r2SCAN on HSE06 geometries predicts that Zr on Al's site next to interstitial H in α-Al2O3 [R-3c] (charge -2, spin 1, about C3 symmetry, nucleus: O with 4 Al at 1.84 to 2.00 Å, 3.21 Å from the atom with the most spin, mean of 3 alike) (remark: in a test radical the isotropic part was over 25% off the all-electron value) has an isotropic ¹⁷O hyperfine coupling a of -10.6 MHz and an axial ¹⁷O hyperfine coupling b (A∥ = a + 2b) of -0.95 MHz.
r2SCAN on HSE06 geometries predicts that the Fe_Ga–Zn_Ga center in β-gallium oxide (charge +1, spin 3/2, on the Ga site with 4 O at a mean 1.84 Å and the Ga site with 6 O at a mean 2.00 Å, about C1 symmetry, nucleus: O with 1 Fe at 1.90 Å and 3 Ga at 1.92 to 2.17 Å, 1.9 Å from the atom with the most spin) (remark: the ground state is unsure; in a test radical the isotropic part was over 25% off the all-electron value) has an isotropic ¹⁷O hyperfine coupling a of -1.73 MHz and an axial ¹⁷O hyperfine coupling b (A∥ = a + 2b) of 2.99 MHz.
HSE06 predicts that the Ta_Zr–Y_Zr center in monoclinic zirconia [P2₁/c, No. 14] (charge +1, spin 1/2, about C1 symmetry, nucleus: O with 3 Zr at 2.06 to 2.16 Å, 2.69 Å from the atom with the most spin) has an isotropic ¹⁷O hyperfine coupling a of -2.65 MHz, an axial ¹⁷O hyperfine coupling b (A∥ = a + 2b) of -4.52 MHz, a quadrupole coupling eQVzz/h of ¹⁷O of -0.53 MHz, a field-gradient asymmetry η of 0.79, a net spin on the atom (in its Voronoi cell) of 0.024 electrons and a net s spin on the atom (in its PAW sphere) of 0.001 electrons.
DD-PBE0 on HSE06 geometries predicts that the Ga_Hf–Ta_Hf center in ordered Hf₀.₅Zr₀.₅O₂ [Pc, No. 7] (polar orthorhombic phase, Hf and Zr in alternate (001) planes, charge -1, spin 1/2, about C1 symmetry, nucleus: O with 1 Ga at 2.06 Å, 2 Zr at 2.16 to 2.29 Å and 1 Ta at 2.25 Å, 2.25 Å from the atom with the most spin) has an isotropic ¹⁷O hyperfine coupling a of -0.03 MHz, an axial ¹⁷O hyperfine coupling b (A∥ = a + 2b) of -3.88 MHz, a quadrupole coupling eQVzz/h of ¹⁷O of -2.17 MHz and a net spin on the atom (in its Voronoi cell) of 0.036 electrons.
DD-PBE0 on HSE06 geometries gives the Al_Hf–Sn_Hf center in baddeleyite-type hafnium oxide (charge 0, spin 1/2, about C1 symmetry, nucleus: O with 1 Al at 1.93 Å and 2 Hf at 2.02 to 2.04 Å, 2.63 Å from the atom with the most spin) (remark: a lower, rearranged state exists) an isotropic ¹⁷O hyperfine coupling a of -3.22 MHz, an axial ¹⁷O hyperfine coupling b (A∥ = a + 2b) of -5.39 MHz, a quadrupole coupling eQVzz/h of ¹⁷O of -0.57 MHz and a net spin on the atom (in its Voronoi cell) of 0.028 electrons.
PBEsol on HSE06 geometries gives B on Ga's site next to O on As's site in zinc-blende GaAs [F-43m] (charge 0, spin 1/2, about C3v symmetry, nucleus: O with 3 Ga at 1.99 Å, part of the defect, 3.58 Å from the atom with the most spin) (remark: this charge is never the stable one) an isotropic ¹⁷O hyperfine coupling a of -69.5 MHz, an axial ¹⁷O hyperfine coupling b (A∥ = a + 2b) of -0.76 MHz, a quadrupole coupling eQVzz/h of ¹⁷O of 7.16 MHz and a net spin on the atom (in its Voronoi cell) of 0.034 electrons.
r2SCAN on HSE06 geometries gives W on Ga's site in InGaZnO4 [P2/m] (Ga and Zn ordered in rows, charge +2, spin 1/2, about Cs symmetry, nucleus: O with 1 W at 1.93 Å and 3 In at 2.29 to 2.32 Å, 1.93 Å from the atom with the most spin) (remark: sensitive to the k-mesh; in a test radical the isotropic part was over 25% off the all-electron value) an isotropic ¹⁷O hyperfine coupling a of -8.42 MHz and an axial ¹⁷O hyperfine coupling b (A∥ = a + 2b) of -8.57 MHz.
PBEsol on HSE06 geometries predicts that the B_Si–Naᵢ center in α-quartz silica (charge +1, spin 1/2, about C1 symmetry, nucleus: O with 2 Si at 1.60 to 1.62 Å, 2.5 Å from the atom with the most spin) (remark: not fully relaxed) has an isotropic ¹⁷O hyperfine coupling a of -12.6 MHz, an axial ¹⁷O hyperfine coupling b (A∥ = a + 2b) of -19.2 MHz, a quadrupole coupling eQVzz/h of ¹⁷O of -4.13 MHz and a net spin on the atom (in its Voronoi cell) of 0.114 electrons.
PBEsol on HSE06 geometries gives the Si_Y–Zr_Y center in cubic yttrium oxide (charge +1, spin 1/2, on the Y site with 6 O at a mean 2.28 Å and the Y site with 6 O at a mean 2.28 Å, about C1 symmetry, nucleus: O with 1 Si at 1.66 Å, 2 Y at 2.49 to 2.66 Å and 1 Zr at 2.76 Å, 2.76 Å from the atom with the most spin) (remark: this charge is never the stable one) an isotropic ¹⁷O hyperfine coupling a of -39.2 MHz, an axial ¹⁷O hyperfine coupling b (A∥ = a + 2b) of -1.81 MHz, a quadrupole coupling eQVzz/h of ¹⁷O of -3.78 MHz and a net spin on the atom (in its Voronoi cell) of 0.054 electrons.
DD-PBE0 on HSE06 geometries predicts that B on Mg's site next to Li on Mg's site in MgO [Fm-3m] (charge +1, spin 1/2, about Cs symmetry, nucleus: O with 6 Mg at 2.08 to 2.14 Å, 2.89 Å from the atom with the most spin, mean of 2 alike) (remark: HSE06, which gave the structure, may spread the hole too far) has an isotropic ¹⁷O hyperfine coupling a of -3.30 MHz, an axial ¹⁷O hyperfine coupling b (A∥ = a + 2b) of -5.36 MHz, a quadrupole coupling eQVzz/h of ¹⁷O of -0.69 MHz and a net spin on the atom (in its Voronoi cell) of 0.029 electrons.
HSE06 gives the Nᵢ defect in bixbyite indium oxide [Ia3̄, No. 206] (charge +2, spin 1/2, about C1 symmetry, nucleus: O with 1 N at 1.34 Å and 2 In at 2.27 to 2.32 Å, 1.34 Å from the atom with the most spin) an isotropic ¹⁷O hyperfine coupling a of -17.7 MHz, an axial ¹⁷O hyperfine coupling b (A∥ = a + 2b) of -28.2 MHz, a quadrupole coupling eQVzz/h of ¹⁷O of -11.4 MHz, a field-gradient asymmetry η of 0.22, a net spin on the atom (in its Voronoi cell) of 0.154 electrons and a net s spin on the atom (in its PAW sphere) of 0.003 electrons.
r2SCAN on HSE06 geometries predicts that the Mo_Ge defect in rutile germanium dioxide [P4₂/mnm, No. 136] (charge +1, spin 1/2, about D2h symmetry, nucleus: O with 3 Ge at 1.85 to 1.92 Å, 4.5 Å from the atom with the most spin, mean of 4 alike) (remark: in a test radical the isotropic part was over 25% off the all-electron value) has an isotropic ¹⁷O hyperfine coupling a of -1.09 MHz and an axial ¹⁷O hyperfine coupling b (A∥ = a + 2b) of -0.47 MHz.